Calculated properties

A surface Hf atom (bonded to 4 F and 4 O; 2.2 Å below the adsorbate-free surface's top heavy atom) beside intact adsorbed H2O on fluorinated monoclinic HfO2(-111), with 18.3 F per nm² (coverage 0.76 per nm²) was studied in HSE06 ΔSCF on r2SCAN+rVV10 geometries (remark: its lab check passed, but had no case like this; the surface is metastable, as it has a lower form; a bond of the surface opens; less sure for a transition metal in a compound), where its core-level Hf 4f7/2 binding-energy shift (relative to the substrate's own line) equals 1.15 eV.

Within PBEsol ΔSCF on r2SCAN+rVV10 geometries, a Hf atom (in Cl3Hf; bonded to 3 Cl, and to 2 S of the surface) of the adsorbed product of the step S-H* + HfCl4 → S-HfCl3* + HCl on Ge(100)-(2×1):H,SH with one of each on every dimer and all SH along the same edge of the row (at a coverage of 0.78/nm²) (remark: not checked against measurements; the product may have lower forms; less sure, as electrons probably drifted into a level that the hole pulls down; less sure for a transition metal in a compound) is found to have a core-level Hf 4f7/2 binding-energy shift (relative to Hf bonded to 4 Cl in gaseous HfCl4) of -2.56 eV.

A Hf atom (in C6H17HfN2O; bonded to 2 N and O, and to 3 O of the surface) of the adsorbed product of the step O-Hf(NEtMe)3* + H2O → O-Hf(NEtMe)2(OH)* + HNEtMe (earlier: Hf(NEtMe)4 binds at O-H and loses NEtMe as HNEtMe) on OH-terminated m-ZrO₂(001) (7.5 bridging OH nm⁻²) (at a coverage of 0.93/nm²) was studied in HSE06 ΔSCF on r2SCAN+rVV10 geometries (remark: not checked against measurements; the product may have lower forms; less sure for a transition metal in a compound), where its core-level Hf 4f7/2 binding-energy shift (relative to Hf bonded to 4 N in gaseous Hf(NEtMe)4) equals 0.57 eV.

A Hf atom (in C14H20HfO; bonded to O, H and 7 C, and to Mo of the surface) of reacted Hf(MeCp)2Me(OMe) (rearranged) on clean Mo(110) surface (at a coverage of 0.65/nm²) was studied in PBEsol ΔSCF on r2SCAN+rVV10 geometries (remark: not checked against measurements; other products may be lower; less sure for a transition metal in a compound), where its core-level Hf 4f7/2 binding-energy shift (relative to Hf bonded to O and 11 C in gaseous Hf(MeCp)2Me(OMe), after adding the adsorbate-free surface's work function) equals -0.73 eV.

Within PBEsol ΔSCF on r2SCAN+rVV10 geometries, a Hf atom (bonded to 4 N, and to O of the surface) of intact adsorbed Hf(NEtMe)4 on am-Al₂O₃ with a surface OH concentration of 7.2 per nm² (at a coverage of 0.45/nm²) (remark: not checked against measurements; one small patch, and a learned potential made the glass; the surface is metastable, as it has a lower form; at best metastable, as a reacted form is lower; less sure for a transition metal in a compound) is found to have a core-level Hf 4f7/2 binding-energy shift (relative to Hf bonded to 4 N in gaseous Hf(NEtMe)4) of 0.70 eV.

A Hf atom (bonded to 4 I, and to 2 O of the surface) of intact adsorbed HfI4 on OH-terminated anatase TiO₂(001) (4.7 terminal OH nm⁻²) (at a coverage of 0.78/nm²) was studied in HSE06 ΔSCF on r2SCAN+rVV10 geometries (remark: not checked against measurements; the real surface's full reconstruction is left out; less sure for a transition metal in a compound), where its core-level Hf 4f7/2 binding-energy shift (relative to Hf bonded to 4 I in gaseous HfI4) equals -0.87 eV.

A Hf atom (in C12H33HfN4; bonded to 4 N, and to O of the surface) of reacted Hf(NEtMe)4 (turned into C12H33HfN4 (with H from the slab, on O)) on bixbyite-phase In₂O₃(111) after hydroxylation, with 3.4 OH/nm² in bridging positions (at a coverage of 0.56/nm²) was studied in PBEsol ΔSCF on r2SCAN+rVV10 geometries (remark: not checked against measurements; other products may be lower; less sure for a transition metal in a compound), where its core-level Hf 4f7/2 binding-energy shift (relative to Hf bonded to 4 N in gaseous Hf(NEtMe)4) equals 0.17 eV.

A Hf atom (in Cl3Hf; bonded to 3 Cl, and to 3 O of the surface) of the adsorbed product of the step HfCl4 → HfCl3* + Cl* on bare α-quartz SiO2(0001), closed by siloxane bridges (coverage 0.70 per nm²) was studied in PBEsol ΔSCF on r2SCAN+rVV10 geometries (remark: not checked against measurements; the product may have lower forms; less sure for a transition metal in a compound), where its core-level Hf 4f7/2 binding-energy shift (relative to Hf bonded to 4 Cl in gaseous HfCl4) equals -1.25 eV.